Calculated properties

GeSbZr [P4/nmm, #129] by DFT (r2SCAN) → calculated density 7.46 g/cm^3, energy relative to competing phases 3 meV/atom, cohesive energy (E_coh) 4.68 eV per atom, electronic DOS g(E_F) 0.32 per eV per atom
Ca₁₆Mo₁₅O₄₈Sn [P1̄, #2] by r2SCAN+U → calculated density 5.12 g/cm^3, energy relative to competing phases 4 meV/atom